{"formula": "isolated neutral Al–Ta atom pair", "case": "lowest electronic state found, relative to the separated-atom limit", "xc": "scalar-relativistic ωB97M-V", "remark": "not checked against measurements", "interatomic potential energy U(r) at r = 0.6 Å [eV]": 743.7, "interatomic potential energy U(r) at r = 0.7 Å [eV]": 434.8, "interatomic potential energy U(r) at r = 0.8 Å [eV]": 271.8}
{"formula": "isolated neutral Si–Xe atom pair", "case": "lowest electronic state found, relative to the separated-atom limit", "xc": "scalar-relativistic LDA", "remark": "not checked against measurements", "interatomic potential energy U(r) at r = 1.2 Å [eV]": 70.62, "interatomic potential energy U(r) at r = 1.3 Å [eV]": 49.66, "interatomic potential energy U(r) at r = 1.4 Å [eV]": 34.54, "interatomic potential energy U(r) at r = 1.5 Å [eV]": 23.75, "interatomic potential energy U(r) at r = 1.6 Å [eV]": 16.15, "interatomic potential energy U(r) at r = 1.8 Å [eV]": 7.187}
{"formula": "an isolated pair of neutral Be and Lu atoms", "case": "lowest electronic state found, relative to the separate atoms", "xc": "scalar-relativistic PBE0", "remark": "not checked against measurements", "interatomic potential energy U(r) at r = 0.45 Å [eV]": 626.1, "interatomic potential energy U(r) at r = 0.5 Å [eV]": 456.2, "interatomic potential energy U(r) at r = 0.6 Å [eV]": 257.9, "interatomic potential energy U(r) at r = 0.7 Å [eV]": 155.6, "interatomic potential energy U(r) at r = 0.8 Å [eV]": 96.94, "interatomic potential energy U(r) at r = 0.9 Å [eV]": 61.10}
{"formula": "an isolated pair of neutral As and Se atoms", "case": "lowest electronic state found, relative to the separate atoms", "xc": "scalar-relativistic r2SCAN", "remark": "not checked against measurements", "interatomic potential energy U(r) at r = 2 Å [eV]": -3.253}
{"formula": "an isolated pair of neutral P and Ge atoms", "case": "lowest electronic state found, relative to the separate atoms", "xc": "scalar-relativistic r2SCAN", "remark": "not checked against measurements", "interatomic potential energy U(r) at r = 1.8 Å [eV]": -2.325, "interatomic potential energy U(r) at r = 2 Å [eV]": -3.252}
{"formula": "isolated neutral As–Rb atom pair", "case": "lowest electronic state found, relative to the separated-atom limit", "xc": "scalar-relativistic MP2", "remark": "not checked against measurements", "interatomic potential energy U(r) at r = 0.9 Å [eV]": 234.3, "interatomic potential energy U(r) at r = 1 Å [eV]": 155.0, "interatomic potential energy U(r) at r = 1.1 Å [eV]": 104.2, "interatomic potential energy U(r) at r = 1.2 Å [eV]": 70.32, "interatomic potential energy U(r) at r = 1.3 Å [eV]": 47.50, "interatomic potential energy U(r) at r = 1.4 Å [eV]": 32.13}
{"formula": "an isolated pair of neutral V and Br atoms", "case": "lowest electronic state found, relative to the separate atoms", "xc": "scalar-relativistic r2SCAN", "remark": "not checked against measurements", "interatomic potential energy U(r) at r = 0.6 Å [eV]": 762.4, "interatomic potential energy U(r) at r = 0.7 Å [eV]": 467.3, "interatomic potential energy U(r) at r = 0.8 Å [eV]": 293.5}
{"formula": "isolated neutral Li–Co atom pair", "case": "lowest electronic state found, relative to the separated-atom limit", "xc": "scalar-relativistic ωB97M-V", "remark": "not checked against measurements", "interatomic potential energy U(r) at r = 0.3 Å [eV]": 707.0, "interatomic potential energy U(r) at r = 0.35 Å [eV]": 476.3, "interatomic potential energy U(r) at r = 0.4 Å [eV]": 333.5, "interatomic potential energy U(r) at r = 0.45 Å [eV]": 241.4, "interatomic potential energy U(r) at r = 0.5 Å [eV]": 179.4, "interatomic potential energy U(r) at r = 0.6 Å [eV]": 103.2}
{"formula": "isolated neutral Cs–Re atom pair", "case": "lowest electronic state found, relative to the separated-atom limit", "xc": "scalar-relativistic CCSD(T)", "remark": "not checked against measurements", "interatomic potential energy U(r) at r = 0.5 Å [eV]": 4339.6, "interatomic potential energy U(r) at r = 0.6 Å [eV]": 2409.8, "interatomic potential energy U(r) at r = 0.7 Å [eV]": 1394.7, "interatomic potential energy U(r) at r = 0.8 Å [eV]": 831.3, "interatomic potential energy U(r) at r = 0.9 Å [eV]": 518.0, "interatomic potential energy U(r) at r = 1 Å [eV]": 331.5}
{"formula": "isolated neutral P–Se atom pair", "case": "lowest electronic state found, relative to the separated-atom limit", "xc": "scalar-relativistic PBE0", "remark": "not checked against measurements", "interatomic potential energy U(r) at r = 1.8 Å [eV]": -2.794, "interatomic potential energy U(r) at r = 2 Å [eV]": -3.816}
{"formula": "an isolated pair of neutral He and Pb atoms", "case": "lowest electronic state found, relative to the separate atoms", "xc": "scalar-relativistic PBE0", "remark": "not checked against measurements; lacks spin-orbit coupling, which matters here", "interatomic potential energy U(r) at r = 2 Å [eV]": 0.473, "interatomic potential energy U(r) at r = 2.2 Å [eV]": 0.192, "interatomic potential energy U(r) at r = 2.4 Å [eV]": 0.067, "interatomic potential energy U(r) at r = 2.6 Å [eV]": 0.014}
{"formula": "isolated neutral He–Ge atom pair", "case": "lowest electronic state found, relative to the separated-atom limit", "xc": "scalar-relativistic Hartree-Fock", "remark": "not checked against measurements", "interatomic potential energy U(r) at r = 0.3 Å [eV]": 536.9, "interatomic potential energy U(r) at r = 0.35 Å [eV]": 369.4, "interatomic potential energy U(r) at r = 0.4 Å [eV]": 266.1, "interatomic potential energy U(r) at r = 0.45 Å [eV]": 198.7, "interatomic potential energy U(r) at r = 0.5 Å [eV]": 151.9, "interatomic potential energy U(r) at r = 0.6 Å [eV]": 91.55}
{"formula": "isolated neutral Ti–Re atom pair", "case": "lowest electronic state found, relative to the separated-atom limit", "xc": "scalar-relativistic Hartree-Fock", "remark": "not checked against measurements; lacks spin-orbit coupling, which matters here", "interatomic potential energy U(r) at r = 1 Å [eV]": 133.8, "interatomic potential energy U(r) at r = 1.1 Å [eV]": 81.76, "interatomic potential energy U(r) at r = 1.2 Å [eV]": 50.26, "interatomic potential energy U(r) at r = 1.3 Å [eV]": 31.05, "interatomic potential energy U(r) at r = 1.4 Å [eV]": 19.65, "interatomic potential energy U(r) at r = 1.5 Å [eV]": 13.26}
{"formula": "isolated neutral P–Br atom pair", "case": "lowest electronic state found, relative to the separated-atom limit", "xc": "scalar-relativistic CCSD(T)", "remark": "not checked against measurements", "interatomic potential energy U(r) at r = 0.45 Å [eV]": 1432.1, "interatomic potential energy U(r) at r = 0.5 Å [eV]": 1074.8, "interatomic potential energy U(r) at r = 0.6 Å [eV]": 601.0, "interatomic potential energy U(r) at r = 0.7 Å [eV]": 355.6, "interatomic potential energy U(r) at r = 0.8 Å [eV]": 225.2, "interatomic potential energy U(r) at r = 0.9 Å [eV]": 149.3}
{"formula": "isolated neutral Cr–W atom pair", "case": "lowest electronic state found, relative to the separated-atom limit", "xc": "scalar-relativistic Hartree-Fock", "remark": "not checked against measurements; lacks spin-orbit coupling, which matters here", "interatomic potential energy U(r) at r = 1 Å [eV]": 129.1, "interatomic potential energy U(r) at r = 1.1 Å [eV]": 78.37, "interatomic potential energy U(r) at r = 1.2 Å [eV]": 48.52, "interatomic potential energy U(r) at r = 1.3 Å [eV]": 30.83, "interatomic potential energy U(r) at r = 1.4 Å [eV]": 20.11, "interatomic potential energy U(r) at r = 1.5 Å [eV]": 13.55}
{"formula": "isolated neutral Ar–Co atom pair", "case": "lowest electronic state found, relative to the separated-atom limit", "xc": "scalar-relativistic r2SCAN", "remark": "not checked against measurements; r2SCAN's free Co atom has a configuration that isn't the lowest in CCSD(T)", "interatomic potential energy U(r) at r = 1.4 Å [eV]": 11.47, "interatomic potential energy U(r) at r = 1.5 Å [eV]": 7.322, "interatomic potential energy U(r) at r = 1.6 Å [eV]": 4.710, "interatomic potential energy U(r) at r = 1.8 Å [eV]": 2.044, "interatomic potential energy U(r) at r = 2 Å [eV]": 0.829, "interatomic potential energy U(r) at r = 2.2 Å [eV]": 0.323}
{"formula": "isolated neutral C–V atom pair", "case": "lowest electronic state found, relative to the separated-atom limit", "xc": "scalar-relativistic MP2", "remark": "not checked against measurements", "interatomic potential energy U(r) at r = 0.8 Å [eV]": 55.22, "interatomic potential energy U(r) at r = 0.9 Å [eV]": 29.34, "interatomic potential energy U(r) at r = 1 Å [eV]": 14.15, "interatomic potential energy U(r) at r = 1.1 Å [eV]": 5.566, "interatomic potential energy U(r) at r = 1.2 Å [eV]": 0.553, "interatomic potential energy U(r) at r = 1.3 Å [eV]": -2.363}
{"formula": "isolated neutral V–Y atom pair", "case": "lowest electronic state found, relative to the separated-atom limit", "xc": "scalar-relativistic r2SCAN", "remark": "not checked against measurements; r2SCAN's free V atom has a configuration that isn't the lowest in CCSD(T)", "interatomic potential energy U(r) at r = 1.5 Å [eV]": 9.270, "interatomic potential energy U(r) at r = 1.6 Å [eV]": 4.883, "interatomic potential energy U(r) at r = 1.8 Å [eV]": 0.785, "interatomic potential energy U(r) at r = 2 Å [eV]": -0.697, "interatomic potential energy U(r) at r = 2.2 Å [eV]": -1.210}
{"formula": "isolated neutral Ne–P atom pair", "case": "lowest electronic state found, relative to the separated-atom limit", "xc": "scalar-relativistic PBE0", "remark": "not checked against measurements", "interatomic potential energy U(r) at r = 2.4 Å [eV]": 0.427, "interatomic potential energy U(r) at r = 2.6 Å [eV]": 0.216, "interatomic potential energy U(r) at r = 2.8 Å [eV]": 0.105, "interatomic potential energy U(r) at r = 3 Å [eV]": 0.049}
{"formula": "isolated neutral Co–Ir atom pair", "case": "lowest electronic state found, relative to the separated-atom limit", "xc": "scalar-relativistic Hartree-Fock", "remark": "not checked against measurements; lacks spin-orbit coupling, which matters here", "interatomic potential energy U(r) at r = 1.6 Å [eV]": 11.43, "interatomic potential energy U(r) at r = 1.8 Å [eV]": 4.630, "interatomic potential energy U(r) at r = 2 Å [eV]": 1.542}
{"formula": "isolated neutral Cu–Hf atom pair", "case": "lowest electronic state found, relative to the separated-atom limit", "xc": "scalar-relativistic LDA", "remark": "not checked against measurements; lacks spin-orbit coupling, which matters here", "interatomic potential energy U(r) at r = 1 Å [eV]": 139.1, "interatomic potential energy U(r) at r = 1.1 Å [eV]": 84.14, "interatomic potential energy U(r) at r = 1.2 Å [eV]": 50.84, "interatomic potential energy U(r) at r = 1.3 Å [eV]": 30.56, "interatomic potential energy U(r) at r = 1.4 Å [eV]": 18.10, "interatomic potential energy U(r) at r = 1.5 Å [eV]": 10.36}
{"formula": "an isolated pair of neutral Mg and Nb atoms", "case": "lowest electronic state found, relative to the separate atoms", "xc": "scalar-relativistic r2SCAN", "remark": "not checked against measurements", "interatomic potential energy U(r) at r = 1.8 Å [eV]": 4.516, "interatomic potential energy U(r) at r = 2 Å [eV]": 1.820, "interatomic potential energy U(r) at r = 2.2 Å [eV]": 0.442, "interatomic potential energy U(r) at r = 2.4 Å [eV]": -0.212, "interatomic potential energy U(r) at r = 2.6 Å [eV]": -0.466}
{"formula": "isolated neutral C–Cs atom pair", "case": "lowest electronic state found, relative to the separated-atom limit", "xc": "scalar-relativistic ωB97M-V", "remark": "not checked against measurements", "interatomic potential energy U(r) at r = 0.45 Å [eV]": 946.8, "interatomic potential energy U(r) at r = 0.5 Å [eV]": 707.4, "interatomic potential energy U(r) at r = 0.6 Å [eV]": 408.7, "interatomic potential energy U(r) at r = 0.7 Å [eV]": 250.4, "interatomic potential energy U(r) at r = 0.8 Å [eV]": 161.4, "interatomic potential energy U(r) at r = 0.9 Å [eV]": 106.8}
{"formula": "isolated neutral Y–Hg atom pair", "case": "lowest electronic state found, relative to the separated-atom limit", "xc": "scalar-relativistic PBE0", "remark": "not checked against measurements", "interatomic potential energy U(r) at r = 0.8 Å [eV]": 695.5, "interatomic potential energy U(r) at r = 0.9 Å [eV]": 425.0, "interatomic potential energy U(r) at r = 1 Å [eV]": 265.8, "interatomic potential energy U(r) at r = 1.1 Å [eV]": 170.5, "interatomic potential energy U(r) at r = 1.2 Å [eV]": 111.8, "interatomic potential energy U(r) at r = 1.3 Å [eV]": 74.49}
{"formula": "isolated neutral Cd–Ba atom pair", "case": "lowest electronic state found, relative to the separated-atom limit", "xc": "scalar-relativistic PBE0", "remark": "not checked against measurements", "interatomic potential energy U(r) at r = 0.35 Å [eV]": 9642.7, "interatomic potential energy U(r) at r = 0.4 Å [eV]": 6737.7, "interatomic potential energy U(r) at r = 0.45 Å [eV]": 4858.1, "interatomic potential energy U(r) at r = 0.5 Å [eV]": 3582.7, "interatomic potential energy U(r) at r = 0.6 Å [eV]": 2003.5, "interatomic potential energy U(r) at r = 0.7 Å [eV]": 1176.2}
{"formula": "an isolated pair of neutral F and Mg atoms", "case": "lowest electronic state found, relative to the separate atoms", "xc": "scalar-relativistic CCSD(T)", "remark": "not checked against measurements", "interatomic potential energy U(r) at r = 0.9 Å [eV]": 46.43, "interatomic potential energy U(r) at r = 1 Å [eV]": 26.46, "interatomic potential energy U(r) at r = 1.1 Å [eV]": 13.35, "interatomic potential energy U(r) at r = 1.2 Å [eV]": 5.408, "interatomic potential energy U(r) at r = 1.3 Å [eV]": 0.718, "interatomic potential energy U(r) at r = 1.4 Å [eV]": -1.976}
{"formula": "an isolated pair of neutral Cu and Bi atoms", "case": "lowest electronic state found, relative to the separate atoms", "xc": "scalar-relativistic CCSD(T)", "remark": "not checked against measurements; lacks spin-orbit coupling, which matters here", "interatomic potential energy U(r) at r = 1.1 Å [eV]": 126.5, "interatomic potential energy U(r) at r = 1.2 Å [eV]": 79.30, "interatomic potential energy U(r) at r = 1.3 Å [eV]": 50.17, "interatomic potential energy U(r) at r = 1.4 Å [eV]": 31.53, "interatomic potential energy U(r) at r = 1.5 Å [eV]": 19.53, "interatomic potential energy U(r) at r = 1.6 Å [eV]": 11.78}
{"formula": "isolated neutral Sc–Cr atom pair", "case": "lowest electronic state found, relative to the separated-atom limit", "xc": "scalar-relativistic ωB97M-V", "remark": "not checked against measurements", "interatomic potential energy U(r) at r = 1.1 Å [eV]": 37.68, "interatomic potential energy U(r) at r = 1.2 Å [eV]": 22.75, "interatomic potential energy U(r) at r = 1.3 Å [eV]": 13.48, "interatomic potential energy U(r) at r = 1.4 Å [eV]": 7.643, "interatomic potential energy U(r) at r = 1.5 Å [eV]": 4.206, "interatomic potential energy U(r) at r = 1.6 Å [eV]": 2.344}
{"formula": "isolated neutral B–P atom pair", "case": "lowest electronic state found, relative to the separated-atom limit", "xc": "scalar-relativistic ωB97M-V", "remark": "not checked against measurements", "interatomic potential energy U(r) at r = 0.7 Å [eV]": 81.97, "interatomic potential energy U(r) at r = 0.8 Å [eV]": 53.32, "interatomic potential energy U(r) at r = 0.9 Å [eV]": 34.53, "interatomic potential energy U(r) at r = 1 Å [eV]": 21.14, "interatomic potential energy U(r) at r = 1.1 Å [eV]": 11.65, "interatomic potential energy U(r) at r = 1.2 Å [eV]": 5.267}
{"formula": "isolated neutral Sb–I atom pair", "case": "lowest electronic state found, relative to the separated-atom limit", "xc": "scalar-relativistic PBE0", "remark": "not checked against measurements", "interatomic potential energy U(r) at r = 2.4 Å [eV]": -1.831}
{"formula": "an isolated pair of neutral Be atoms", "case": "lowest electronic state found, relative to the separate atoms", "xc": "scalar-relativistic r2SCAN", "remark": "not checked against measurements", "interatomic potential energy U(r) at r = 0.6 Å [eV]": 42.22, "interatomic potential energy U(r) at r = 0.7 Å [eV]": 28.69, "interatomic potential energy U(r) at r = 0.8 Å [eV]": 20.71, "interatomic potential energy U(r) at r = 0.9 Å [eV]": 15.39, "interatomic potential energy U(r) at r = 1 Å [eV]": 11.46, "interatomic potential energy U(r) at r = 1.1 Å [eV]": 8.419}
{"formula": "isolated neutral Pd–Cs atom pair", "case": "lowest electronic state found, relative to the separated-atom limit", "xc": "scalar-relativistic r2SCAN", "remark": "not checked against measurements", "interatomic potential energy U(r) at r = 2.4 Å [eV]": -1.856}